Computed values

Compound	System	Functional	Remark	Log10 of the zero-point-corrected forward rate per second (at 125 °C)	Log10 of the zero-point-corrected forward rate per second (at 400 °C)	Log10 of the zero-point-corrected reverse rate per second (at 125 °C)	Log10 of the zero-point-corrected reverse rate per second (at 400 °C)
O vacancy close to the interface between Al$_{2}$O$_{3}$ and the cation-terminated (001) surface of In$_{0.5}$Ga$_{0.5}$As	1.0 Å into the amorphous Al2O3 from interface 1, the upper cation-terminated (001) face of In0.5Ga0.5As against Al2O3, total charge 0, reaction: the O vacancy + H2 → 2 H on its cations	r²SCAN + transition-state theory with a kT/h prefactor	one path at one site in one model; not checked against measurements	9.6	11.2	-7.7	1.0